First-principles data

hydroxylated (-111) face of monoclinic-phase ZrO2 bearing 4.5 bridging OH groups per square nanometer, surface Zr atom (bonded to 6 O; 1.3 Å below the adsorbate-free surface's top heavy atom) beside intact adsorbed AlMe2Cl, θ = 0.75 nm⁻²
functional: PBEsol ΔSCF on r2SCAN+rVV10 geometries
remark: its lab check passed, but had no case like this; partly dissociated, with a bond stretched by over 18%; its calibration, in a metal, may not carry over; a bond of the surface opens; less sure for a transition metal in a compound
EB(Zr 3d5/2) (adsorbate-free surface E_vac = 0, calibrated to one experimental line): 186.18 eV